Calculated properties

(110) ordered AlP₀.₅Sb₀.₅ surface (space group Pmc2₁), 10.6 Å film by DFT-HSE06 => calculated energy gap 2.0 eV
(112̄0) NbMoN₂ surface (space group P6₃/mmc), 5.8 Å film by DFT-r2SCAN => average nearest-neighbour interatomic distance 2.058 Å, extent of the slab's atomic coordinates along the surface normal 4.271 Å, shortest interatomic distance 2.041 Å
CdInGaSe2Te2 (space group C2), Br substituting for Se, 1 in 10 by DFT-r2SCAN => calculated widest band gap in the vicinity of the Fermi level 1.296 eV, calculated energy gap between occupied and unoccupied states 0.000 eV
NiS2, sheet by DFT-PBEsol => E_vac − E_CBM 4.4 eV